DFT results

At the r²SCAN level, InAu₂Ti₃ [P4/mmm] (at p = 16 GPa) shows a calculated electronic band gap of 0.00 eV. According to CHGNet 0.3.0+D3(BJ) (machine-learned potential), CH₇F₅N₆O₂S [P1̄] (at p = 3 GPa) (remark: doubtful: it relaxed to a cell whose proportions differ from the given one's by over 8%) has a softest optical mode frequency at q = 0 (negative if unstable) of 59.86 cm^-1.